Calculated properties

rocksalt quicklime
functional: r2SCAN meta-GGA
dω/dP of the highest-frequency phonon: 6.2 cm-1/GPa
Grüneisen parameter of the highest-frequency mode: 2.54
minimum mode Grüneisen parameter γ_min (ω ≥ 50 cm-1): 2.54
bulk modulus (K): 117 GPa
experimental value: bulk modulus 117 GPa (rock salt, 298 K, adiabatic, pulse ultrasonics)

delafossite LaCuO2 [R-3m]
functional: r2SCAN meta-GGA
dω/dP of the highest-frequency phonon: 6.7 cm-1/GPa
Grüneisen parameter of the highest-frequency mode: 1.11
minimum mode Grüneisen parameter γ_min (ω ≥ 50 cm-1): 0.8
bulk modulus (K): 107 GPa
experimental value: bulk modulus 154 GPa (delafossite, rhombohedral, powder, high-pressure XRD)

KLaO2 [R-3m]
functional: r2SCAN meta-GGA
dω/dP of the highest-frequency phonon: 4.6 cm-1/GPa
Grüneisen parameter of the highest-frequency mode: 0.74
minimum mode Grüneisen parameter γ_min (ω ≥ 50 cm-1): 0.43
bulk modulus (K): 68 GPa

NiMnCr2O6 [R3]
functional: r2SCAN+U
dω/dP of the highest-frequency phonon: 4.3 cm-1/GPa
Grüneisen parameter of the highest-frequency mode: 1.45
minimum mode Grüneisen parameter γ_min (ω ≥ 50 cm-1): 0.71
bulk modulus (K): 224 GPa

MgSn2O3 [Pnma]
functional: r2SCAN meta-GGA
dω/dP of the highest-frequency phonon: 7.6 cm-1/GPa
Grüneisen parameter of the highest-frequency mode: 0.63
minimum mode Grüneisen parameter γ_min (ω ≥ 50 cm-1): 0.02
bulk modulus (K): 47 GPa

kagome iron monostannide [No. 191]
functional: r2SCAN meta-GGA
dω/dP of the highest-frequency phonon: 4.4 cm-1/GPa
Grüneisen parameter of the highest-frequency mode: 1.56
minimum mode Grüneisen parameter γ_min (ω ≥ 50 cm-1): 0.1
bulk modulus (K): 93 GPa

L12 Mn3Rh [No. 221]
functional: r2SCAN meta-GGA
dω/dP of the highest-frequency phonon: 3.4 cm-1/GPa
Grüneisen parameter of the highest-frequency mode: 1.63
minimum mode Grüneisen parameter γ_min (ω ≥ 50 cm-1): 1.54
bulk modulus (K): 125 GPa

Ba2Sb [No. 139]
functional: r2SCAN+rVV10
dω/dP of the highest-frequency phonon: 5.3 cm-1/GPa
Grüneisen parameter of the highest-frequency mode: 1.20
minimum mode Grüneisen parameter γ_min (ω ≥ 50 cm-1): -0.4
bulk modulus (K): 26 GPa